Computed values

- nitrogen-on-oxygen substitutional defect in InGaZnO4 (amorphous, 3 K/ps cooling), oxygen position formerly bound to one gallium (1.85 Å) and three zinc atoms (2.03, 2.07, 2.09 Å): r2SCAN (remark: a learned potential made the glass; not checked against measurements, and a related check on crystals missed; one site in one model) incorporation energy of ½N2 into the O vacancy (initial charge 0, final charge -1, Fermi energy at the CBM, negative if exothermic) -0.29 eV, incorporation energy of ½N2 into the O vacancy (initial charge +2, final charge -1, Fermi energy at the CBM, negative if exothermic) 0.39 eV
- fluorine-on-oxygen substitutional defect in amorphous indium-gallium-zinc oxide (In:Ga:Zn molar ratio of 3:1:2), oxygen position formerly bound to one gallium (1.95 Å) and three indium atoms (2.08, 2.19, 2.27 Å): HSE06 (relaxed in HSE06) (remark: a learned potential made the glass; not checked against measurements; one site in one model) incorporation energy of ½F2 into the O vacancy (initial charge 0, final charge +1, Fermi energy at the CBM, negative if exothermic) -3.26 eV, incorporation energy of ½F2 into the O vacancy (initial charge +2, final charge +1, Fermi energy at the CBM, negative if exothermic) -4.65 eV
- N_O in amorphous In-Ga oxide (In:Ga = 2:1), O site originally coordinated by Ga (1.83 Å) and two In (2.03 and 2.11 Å): DD-PBE0 (remark: a learned potential made the glass; not checked against measurements, and a related check on crystals missed; one site in one model) incorporation energy of ½N2 into the O vacancy (initial charge 0, final charge -1, Fermi energy at the CBM, negative if exothermic) 0.52 eV, incorporation energy of ½N2 into the O vacancy (initial charge +2, final charge -1, Fermi energy at the CBM, negative if exothermic) 0.24 eV
- fluorine-on-oxygen substitutional defect in amorphous indium-gallium-zinc oxide (In:Ga:Zn molar ratio of 2:1:2), oxygen position formerly bound to one gallium (1.90 Å) and three zinc atoms (2.05, 2.05, 2.05 Å): DD-PBE0 (remark: a learned potential made the glass; not checked against measurements; one site in one model) incorporation energy of ½F2 into the O vacancy (initial charge 0, final charge +1, Fermi energy at the CBM, negative if exothermic) -4.77 eV, incorporation energy of ½F2 into the O vacancy (initial charge +2, final charge +1, Fermi energy at the CBM, negative if exothermic) -4.56 eV
- nitrogen-on-oxygen substitutional defect in amorphous indium-gallium-zinc oxide (In:Ga:Zn molar ratio of 1:2:1), O site originally coordinated by two Ga (1.95, 1.98 Å), one Zn (2.03 Å) and one In (2.16 Å): HSE06 (relaxed in HSE06) (remark: a learned potential made the glass; not checked against measurements, and a related check on crystals missed; one site in one model) incorporation energy of ½N2 into the O vacancy (initial charge 0, final charge -1, Fermi energy at the CBM, negative if exothermic) -0.21 eV, incorporation energy of ½N2 into the O vacancy (initial charge +2, final charge -1, Fermi energy at the CBM, negative if exothermic) -0.70 eV
- N on O's site in amorphous In-Ga-Zn oxide (In:Ga:Zn = 2:1:1), at an O site originally bonded to Ga at 1.83 Å, Ga at 1.84 Å, Zn at 2.03 Å: HSE06 (relaxed in HSE06) (remark: a learned potential made the glass; not checked against measurements, and a related check on crystals missed; one site in one model) incorporation energy of ½N2 into the O vacancy (initial charge 0, final charge -1, Fermi energy at the CBM, negative if exothermic) 0.23 eV, incorporation energy of ½N2 into the O vacancy (initial charge +2, final charge -1, Fermi energy at the CBM, negative if exothermic) 0.96 eV
- substitutional F at the O site in amorphous Ga2O3, at an O site with original Ga–O bond lengths of 1.86, 1.94, 2.05 and 2.08 Å: HSE06 (relaxed in HSE06) (remark: a learned potential made the glass; not checked against measurements; one site in one model; a lower form of another sort isn't counted) incorporation energy of ½F2 into the O vacancy (initial charge 0, final charge +1, Fermi energy at the CBM, negative if exothermic) -3.19 eV, incorporation energy of ½F2 into the O vacancy (initial charge +2, final charge +1, Fermi energy at the CBM, negative if exothermic) -4.45 eV
- Cl on O's site in amorphous In-Ga oxide (In:Ga = 1:2), at an O site originally bonded to Ga at 1.79 Å, Ga at 1.83 Å: r2SCAN (remark: a learned potential made the glass; not checked against measurements; one site in one model) incorporation energy of ½Cl2 into the O vacancy (initial charge 0, final charge +1, Fermi energy at the CBM, negative if exothermic) -0.58 eV, incorporation energy of ½Cl2 into the O vacancy (initial charge +2, final charge +1, Fermi energy at the CBM, negative if exothermic) -2.57 eV
- F_O in amorphous In-Zn oxide (In:Zn = 2:1), O site, first coordination shell in the undefected structure: 3 In at 2.04, 2.05, 2.11 Å: HSE06 (remark: a learned potential made the glass; not checked against measurements; one site in one model) incorporation energy of ½F2 into the O vacancy (initial charge 0, final charge +1, Fermi energy at the CBM, negative if exothermic) -4.23 eV, incorporation energy of ½F2 into the O vacancy (initial charge +2, final charge +1, Fermi energy at the CBM, negative if exothermic) -4.05 eV
- nitrogen-on-oxygen substitutional defect in amorphous indium-gallium-zinc oxide (In:Ga:Zn molar ratio of 1:4:1), O site originally coordinated by two Zn (1.96, 1.98 Å), one Ga (2.02 Å) and one In (2.17 Å): DD-PBE0 (remark: a learned potential made the glass; not checked against measurements, and a related check on crystals missed; one site in one model) incorporation energy of ½N2 into the O vacancy (initial charge 0, final charge -1, Fermi energy at the CBM, negative if exothermic) -0.84 eV, incorporation energy of ½N2 into the O vacancy (initial charge +2, final charge -1, Fermi energy at the CBM, negative if exothermic) -2.16 eV
- fluorine-on-oxygen substitutional defect in amorphous indium-gallium-zinc oxide (In:Ga:Zn molar ratio of 4:2:3), O site with Ga–O = 1.83 Å, Zn–O = 2.03 Å and In–O = 2.18 Å before defect formation: r2SCAN (remark: a learned potential made the glass; not checked against measurements; one site in one model) incorporation energy of ½F2 into the O vacancy (initial charge 0, final charge +1, Fermi energy at the CBM, negative if exothermic) -5.28 eV, incorporation energy of ½F2 into the O vacancy (initial charge +2, final charge +1, Fermi energy at the CBM, negative if exothermic) -4.92 eV
- N_O in amorphous In-Ga oxide (In:Ga = 3:1), at an O position whose bonds measured 1.93 and 1.93 Å to Ga and 2.13 Å to In before the defect was introduced: DD-PBE0 (remark: a learned potential made the glass; not checked against measurements, and a related check on crystals missed; one site in one model) incorporation energy of ½N2 into the O vacancy (initial charge 0, final charge -1, Fermi energy at the CBM, negative if exothermic) 0.45 eV, incorporation energy of ½N2 into the O vacancy (initial charge +2, final charge -1, Fermi energy at the CBM, negative if exothermic) 0.92 eV
- nitrogen-on-oxygen substitutional defect in amorphous indium-gallium-zinc oxide (In:Ga:Zn molar ratio of 3:2:1), O site originally coordinated by Ga (1.84 Å) and two In (2.08 and 2.11 Å): DD-PBE0 (remark: a learned potential made the glass; not checked against measurements, and a related check on crystals missed; one site in one model) incorporation energy of ½N2 into the O vacancy (initial charge 0, final charge -1, Fermi energy at the CBM, negative if exothermic) 0.56 eV, incorporation energy of ½N2 into the O vacancy (initial charge +2, final charge -1, Fermi energy at the CBM, negative if exothermic) 0.48 eV
- N_O in amorphous In-Zn oxide (In:Zn = 1:1), at an O position whose bonds measured 1.86 and 1.88 Å to Zn and 2.07 Å to In before the defect was introduced: r2SCAN (remark: a learned potential made the glass; not checked against measurements, and a related check on crystals missed; one site in one model) incorporation energy of ½N2 into the O vacancy (initial charge 0, final charge -1, Fermi energy at the CBM, negative if exothermic) 1.03 eV, incorporation energy of ½N2 into the O vacancy (initial charge +2, final charge -1, Fermi energy at the CBM, negative if exothermic) 0.64 eV
- F_O in amorphous Ga-Zn oxide (Ga:Zn = 1:1), O site, first shell in the undefected cell: 2 Ga at 1.92, 1.96 Å + 2 Zn at 2.00, 2.21 Å: HISS (remark: a learned potential made the glass; not checked against measurements; one site in one model) incorporation energy of ½F2 into the O vacancy (initial charge 0, final charge +1, Fermi energy at the CBM, negative if exothermic) -4.58 eV, incorporation energy of ½F2 into the O vacancy (initial charge +2, final charge +1, Fermi energy at the CBM, negative if exothermic) -6.12 eV
- chlorine-on-oxygen substitutional defect in amorphous indium-gallium-zinc oxide (In:Ga:Zn molar ratio of 5:1:6), O site originally coordinated by Ga (1.84 Å) and two In (2.06 and 2.16 Å): HSE06 (relaxed in HSE06) (remark: a learned potential made the glass; not checked against measurements; one site in one model) incorporation energy of ½Cl2 into the O vacancy (initial charge 0, final charge +1, Fermi energy at the CBM, negative if exothermic) -0.70 eV, incorporation energy of ½Cl2 into the O vacancy (initial charge +2, final charge +1, Fermi energy at the CBM, negative if exothermic) -1.49 eV
- nitrogen-on-oxygen substitutional defect in amorphous indium-gallium-zinc oxide (In:Ga:Zn molar ratio of 5:1:3), on the oxygen site formerly bound to gallium at 1.92 Å, zinc at 2.14 Å and indium at 2.26 and 2.28 Å: HSE06 (remark: a learned potential made the glass; not checked against measurements, and a related check on crystals missed; one site in one model) incorporation energy of ½N2 into the O vacancy (initial charge 0, final charge -1, Fermi energy at the CBM, negative if exothermic) -0.53 eV, incorporation energy of ½N2 into the O vacancy (initial charge +2, final charge -1, Fermi energy at the CBM, negative if exothermic) 0.02 eV
- fluorine-on-oxygen substitutional defect in amorphous indium-gallium-zinc oxide (In:Ga:Zn molar ratio of 1:1:2), oxygen position formerly bound to one gallium (1.83 Å) and three zinc atoms (1.95, 1.97, 2.05 Å): DD-PBE0 (remark: a learned potential made the glass; not checked against measurements; one site in one model) incorporation energy of ½F2 into the O vacancy (initial charge 0, final charge +1, Fermi energy at the CBM, negative if exothermic) -3.73 eV, incorporation energy of ½F2 into the O vacancy (initial charge +2, final charge +1, Fermi energy at the CBM, negative if exothermic) -5.36 eV
- fluorine-on-oxygen substitutional defect in amorphous indium-gallium-zinc oxide (In:Ga:Zn molar ratio of 1:3:2), O site, first coordination shell in the undefected structure: 3 Ga at 1.85, 1.87, 1.89 Å: DD-PBE0 (remark: a learned potential made the glass; not checked against measurements; one site in one model) incorporation energy of ½F2 into the O vacancy (initial charge 0, final charge +1, Fermi energy at the CBM, negative if exothermic) -2.80 eV, incorporation energy of ½F2 into the O vacancy (initial charge +2, final charge +1, Fermi energy at the CBM, negative if exothermic) -3.40 eV
- Cl_O in amorphous In-Ga oxide (In:Ga = 1:1), O site originally coordinated by Ga (1.83 Å) and two In (2.09 and 2.10 Å): HISS (remark: a learned potential made the glass; not checked against measurements; one site in one model) incorporation energy of ½Cl2 into the O vacancy (initial charge 0, final charge +1, Fermi energy at the CBM, negative if exothermic) -1.78 eV, incorporation energy of ½Cl2 into the O vacancy (initial charge +2, final charge +1, Fermi energy at the CBM, negative if exothermic) -1.83 eV
- N on O's site in amorphous Ga-Zn oxide (Ga:Zn = 1:5), at an O site originally bonded to Zn at 1.93 Å, Zn at 1.95 Å, Zn at 1.95 Å, Zn at 2.02 Å: r2SCAN (remark: a learned potential made the glass; not checked against measurements, and a related check on crystals missed; one site in one model) incorporation energy of ½N2 into the O vacancy (initial charge 0, final charge -1, Fermi energy at the CBM, negative if exothermic) -0.02 eV, incorporation energy of ½N2 into the O vacancy (initial charge +2, final charge -1, Fermi energy at the CBM, negative if exothermic) -1.52 eV
- N_O in amorphous In-Zn oxide (In:Zn = 1:3), O site, first shell in the undefected cell: 2 Zn at 1.92, 2.15 Å + 2 In at 2.17, 2.43 Å: HSE06 (remark: a learned potential made the glass; not checked against measurements, and a related check on crystals missed; one site in one model; includes a lasting rearrangement of the glass) incorporation energy of ½N2 into the O vacancy (initial charge 0, final charge -1, Fermi energy at the CBM, negative if exothermic) 0.71 eV, incorporation energy of ½N2 into the O vacancy (initial charge +2, final charge -1, Fermi energy at the CBM, negative if exothermic) 0.83 eV